Computed values

Crystal  Functional  Remark  Energy of substitutional Nb relative to the lowest-energy Nb configuration there [eV]  Substitutional niobium–iridium vacancy pair energy relative to the most stable niobium state there [eV]
diffusive transport of niobium in the bulk of iridium  DFT-r2SCAN  this method missed its lab check  0.00  1.54